[DFT-PBEsol] TaVSb2O10 (Cm) (remark: doubtful: the cell and its end members may not have kept one structure): energy of mixing ΔE_mix (reference states: TaSbO₅ and VSbO₅, both in space group Pm) = -2.623 meV atom⁻¹